Computed values

Re2Al (space group I4/mmm), Re excess of 0.2 at.%
functional: r2SCAN + transition-state theory with an assumed prefactor
remark: this method missed its lab check on diffusion in compounds; the path's top is no true saddle, so the barrier is a little low; a lower path may exist
Arrhenius activation energy of the basal-plane mass-transport diffusion coefficient of Re (not the tracer coefficient) at 300 °C: 5.31 eV
log10 D of Re (D in cm²/s, net transport, not tracer) at 100 °C, perpendicular to the c axis: -71.2
log10 D of Re (D in cm²/s, net transport, not tracer) at 300 °C, perpendicular to the c axis: -46.2
log10 D of Re (D in cm²/s, net transport, not tracer) at 400 °C, perpendicular to the c axis: -39.3
pre-exponential factor of the net-transport (non-tracer) diffusion coefficient of Re in the basal plane: 3 cm²/s
ΔV* for Re diffusion ⊥ c (net transport, not tracer): 1.06 atomic volumes